Computed values

diamond cubic Si, indium–platinum defect pair (In_Si–Pt_Si), ground-state structure at each charge state q | DD-r²SCAN | algebraically smallest eigenvalue of P_ij, the elastic dipole tensor, in the 0 charge state (positive if the crystal expands): 2.1 eV | median of the three elastic dipole tensor eigenvalues for the defect with charge 0 (positive when the crystal tends to expand): 4.1 eV | largest principal value of the elastic dipole tensor in charge state 0 (positive for lattice expansion): 12.5 eV
amorphous phase of In-Ga-Zn-O with 5:1:3 cation stoichiometry, H atom (of a hydroxyl; nearest O at 0.975 and 2.03 Å; its O has Zn at 2.20 Å (which has 5 O), In at 2.25 Å (6 O), In at 2.32 Å (5 O), In at 2.46 Å (6 O)) at interstitial H (charge +1; as a hydroxyl; nearest metals Zn at 2.6 Å, In at 2.6 Å, In at 2.7 Å, In at 2.7 Å and In at 2.8 Å) | LAK on r²SCAN geometries (remark: such values missed their lab check, which had only other elements; a learned potential made the glass) | C_Q (e²qQ/h) of ²H: 0.263 MHz | EFG asymmetry parameter η: 0.01